Computed values

## BaCdTiSe4 (P21/m), +2% biaxial strain in the (100) plane
PBEsol results
remark: doubtful
effective mass of electrons: 1.36 m0

## AuTaF6 (R-3)
r2SCAN results
effective mass of electrons: 0.83 m0

## Sc4S2TeSeCl4 (Cm)
rev-vdW-DF2 results
remark: doubtful
effective mass of electrons: 1.09 m0

## Ge2S3Se (Cm)
rVV10 results
effective mass of electrons: 0.55 m0

## 2H-BaNiO3 (P6_3/mmc), (11-20)-plane biaxial strain: -2%
r2SCAN results
effective mass of electrons: 1.67 m0

## Al5Sb3Te3 (Pmm2)
PBEsol+D3 results
effective mass of electrons: 0.20 m0

## sinoite (Si2N2O)
PBEsol results
effective mass of electrons: 0.46 m0

## C14H9I (Pnma)
LDA results
effective mass of electrons: 1.97 m0